DFT results

| Formula | Symmetry | Theory | Net spin moment (with spin-orbit coupling) [μB per formula unit] |
|---|---|---|---|
| Sc5Pd2Au intermetallic | I4/mcm, no. 140 | r2SCAN | 0.41 |
| Ba5Sn2As (barium tin arsenide) | I4/mcm, no. 140 | r2SCAN | 0.99 |
| La5AgBi3 intermetallic | P63/mcm, no. 193 | r2SCAN+rVV10 | 1.81 |
| Ag2U3S8 | C2/m | r2SCAN+rVV10 | 1.85 |
| Y10In3Bi3 intermetallic | P-62m, no. 189 | r2SCAN | 1.36 |
| O17Pa3Rb4Si4 | C2/m, no. 12 | r2SCAN | 0.84 |
| Cs2Zn3AcF12 (cesium zinc actinium fluoride) | R-3m, no. 166 | r2SCAN | 1.00 |
| CaBi3Ru4O14 (calcium bismuth ruthenium oxide) | C2, no. 5 | r2SCAN | 0.64 |
| Hf2MoIr | Fm-3m | r2SCAN | 0.07 |
| AsCl12Pu7 | R-3, no. 148 | r2SCAN+U | 40.05 |
| Ca5Ag2Bi intermetallic | I4/mcm, no. 140 | r2SCAN | 0.46 |
| CaLa3Ir intermetallic | P-1, no. 2 | r2SCAN | 0.47 |
| S27Sb17 | P1, no. 1 | r2SCAN+rVV10 | 0.95 |
| GaOSbSc4 | Cmcm, no. 63 | r2SCAN | 1.53 |
| La5Ir2In intermetallic | I4/mcm, no. 140 | r2SCAN | 0.61 |
| NiVTe (nickel vanadium telluride) | P-3m1, no. 164 | r2SCAN+rVV10 | 0.15 |
| Y4IrTe | Pnma | r2SCAN | 0.35 |
| Ti6Sb2S | P-62m | r2SCAN | 1.09 |
| RbPu4O12 (rubidium plutonium oxide) | P-1, no. 2 | r2SCAN+U | 6.65 |